DFT results

compound	symmetry	method	remark	result
Mn$_{4}$K$_{3}$F$_{12}$	P4/mmm	r2SCAN+U	-	heat of formation -3.0 eV/atom
NbNiSr$_{2}$O$_{6}$	I4/mmm	r2SCAN	-	average volume per atom 12 A^3/atom
Mn$_{2}$UB$_{2}$	I4/mmm	PBE	-	average volume per atom 11 A^3/atom
In$_{2}$Pt$_{4}$Rh$_{4}$P	P4/mmm	r2SCAN	-	heat of formation -0.5 eV/atom
BiTl$_{2}$SrBa$_{4}$	I4/mcm	r2SCAN+rVV10	-	max. atomic moment 0.13 μ_B; saturation magnetization 0.03 T; abs(P(E$_{F}$)) 98 %; min(E$_{non}$-FM) − E$_{FM}$ 66 meV per magnetic atom
LiOH·3H$_{2}$O	P2$_{1}$/m	r2SCAN+D4	-	theoretical E$_{g}$ 5.7 eV
TaAgS$_{3}$	Cmcm	PBE	-	heat of formation -0.7 eV/atom
BiSbSi$_{2}$Se$_{6}$	R3	rev-vdW-DF2	-	D$_{calc}$ 5.31 g/cc; energy relative to the most stable decomposition products -11 meV/atom
KNbAs$_{2}$O$_{8}$	R$\bar{3}$	r2SCAN+rVV10	-	bulk elastic modulus 16 GPa
V$_{3}$KO$_{5}$	P2$_{1}$	r2SCAN+U	-	D$_{calc}$ 4.24 g/cc; energy relative to the most stable decomposition products 12 meV/atom
TiBa$_{3}$S$_{5}$	I4/mcm	r2SCAN	-	D$_{calc}$ 4.10 g/cc; energy relative to the most stable decomposition products -6 meV/atom; crystal binding energy relative to isolated atoms 5.04 eV/atom
CrFeCu$_{2}$O$_{4}$	P2/m	r2SCAN+U	the magnetic order is undecided	net spin moment 0.2 μB/atom